DFT results

## MgCN₂ (magnesium cyanamide) (R-3m)
a calculation of effective masses (r2SCAN on HSE06's structure, without spin-orbit coupling) results
holes' distance to the next band at their edge: 0.00 eV

## Ga₅Al₃GeO₁₄(2 0 -1) surface (Cm)
r2SCAN meta-GGA results
surface energy: 1.28 J/m2

## Tl₃InZr₂O₁₀(0 1 3) surface (P2₁/m), against: water
HSE06, as a correction to r2SCAN results
remark: about 0.4 eV less on a face of like energy
ionisation energy by HSE06: 7.75 eV
electron affinity by HSE06: 5.87 eV

## Pb₃Y₄O₁₂ (P-1)
r2SCAN meta-GGA results
computed least direct gap: 1.93 eV

## ScHfTi2N4 (P63/mmc), (10-10) surface
RPBE results
adsorption energy of H by RPBE: -0.75 eV

## RaCu₂ThS₄ (C2/m)
r2SCAN meta-GGA results
volume: 24.5 Å³/atom

## Rh₅AgSn₂ (C2/m)
r2SCAN meta-GGA results
adsorption energy of H2O by r2SCAN: -0.47 eV
adsorption energy of NH3 by r2SCAN: -0.85 eV
adsorption energy of H2O less that of NH3 by r2SCAN: 0.38 eV

## CuHgI₃ (C222₁), interstitial H atom
the study of a defect in HSE06 (in r2SCAN+rVV10's lattice) results
defect's donor level by HSE06, below the conduction-band bottom: 0.75 eV
defect's deepest level by HSE06, from the nearer band edge: 0.75 eV

## UZr₂C₃ (Fddd)
r2SCAN meta-GGA results
volume: 13.8 Å³/atom

## Cu(NO3)2 (P-1), (011) surface
r2SCAN+U+rVV10 results
surface energy: 1.01 J/m2

## HgZnGa₃As₃Se₂ (Pca2₁)
r2SCAN+rVV10 results
formation energy: -0.47 eV/atom

## Ca₄IrPd (C2/c)
r2SCAN meta-GGA results
volume: 27.3 Å³/atom